First-principles data

Q: What does r2SCAN+rVV10 give for a surface N atom (bonded to 3 H and Si; donating an H bond to N, donating 2 H bonds to O; level with the adsorbate-free surface's top heavy atom) beside reacted acetylacetone (enol) (split into C5H7O2 (with no bond to the surface) and H (on N)) on β-Si3N4(0001) with 6.0 NH2 and 6.0 NH per nm² (coverage 0.67 per nm²) (remark: other products may be lower)?
A: The shortest bond length N-H is 1.02 Å, the longest bond length N-H is 1.06 Å, the bond length N-Si is 1.81 Å, the shortest hydrogen-bond length from H to its acceptor (donated to O) is 1.63 Å and the hydrogen-bond length from H to its acceptor (donated to N) is 2.09 Å.